Formula; Case; Method; Remark; Enthalpy relative to the separated reactants at 298 K [kJ mol⁻¹]
product complex of the gas-phase protolysis Rh(C2H4)2Cp + CH3CH2OH → Rh(CH3CH2O)(C2H4)2 + CpH; calculated as a singlet; r²SCAN-D4//ωB97X-D3(BJ); not checked against measurements; 79.4
the product complex of the gas-phase protolysis SiH3N(CH3)2 + H2O2 → SiH3OOH + HN(CH3)2; singlet; PBE0-D3(BJ)//ωB97X-D3(BJ); not checked against measurements; -71.5